Computed values

AuAsTe$_4$ (010) (C2/m), film 8.4 angstroms in thickness by GGA-PBEsol → density of states within about 0.2 eV of the Fermi level 0.571 states/eV per atom
CoAgCu intermetallic (C2/m), (001) surface, film 13.5 angstroms in thickness by GGA-PBEsol → density of states within about 0.2 eV of the Fermi level 0.823 states/eV per atom, spin polarisation near the Fermi level -59.99 %, largest spin moment on one atom 1.681 μB
ZrTiB4 (P6/mmm), (11-20) surface, 4.6 Å film by HSE12s (remark: doubtful) → density of states within about 0.2 eV of the Fermi level 0.300 states/eV per atom
Pd$_6$SiSb$_2$ (10$\bar{1}$0) (P$\bar{6}$2m), film 12.1 angstroms in thickness by DFT-LDA → density of states within about 0.2 eV of the Fermi level 0.254 states/eV per atom
MgTiAu$_4$ intermetallic, (010)-oriented film, film thickness ca. 9 Å, Miller indices {001} in the underlying tetragonal lattice, Hg substitution at the outermost Au positions by WC → density of states within about 0.2 eV of the Fermi level 0.789 states/eV per atom
Heusler NbNi$_2$Sn by GGA-PBEsol → density of states within about 0.2 eV of the Fermi level 0.590 states/eV per atom, mean Fermi velocity 3.936 10⁵ m/s
Ti$_4$Al$_3$ intermetallic (P6$_3$/m), (0001) surface, film 4.5 angstroms in thickness by r²SCAN → density of states within about 0.2 eV of the Fermi level 1.472 states/eV per atom
MnFeSn$_4$ intermetallic (I422), (100) surface, film 12.9 angstroms in thickness by HSE → density of states within about 0.2 eV of the Fermi level 0.391 states/eV per atom, spin polarisation near the Fermi level -25.63 %, largest spin moment on one atom 4.070 μB
magnesium manganese phosphide (MgMnP) (P4/nmm), (100) surface, film 9.3 angstroms in thickness by r²SCAN → density of states within about 0.2 eV of the Fermi level 0.282 states/eV per atom, spin polarisation near the Fermi level 6.50 %, largest spin moment on one atom 3.668 μB
HfSbTe (Immm), (100) surface, 9.6 Å film by r²SCAN → density of states within about 0.2 eV of the Fermi level 0.250 states/eV per atom
AgCuSn intermetallic (F$\bar{4}$3m), (110) surface, film 10.7 angstroms in thickness by HSE12s (remark: doubtful) → density of states within about 0.2 eV of the Fermi level 0.387 states/eV per atom
MgLaIr2Ge2 (P-3m1), (10-10) surface, 15.0 Å film by rMS-RPBEl → density of states within about 0.2 eV of the Fermi level 0.528 states/eV per atom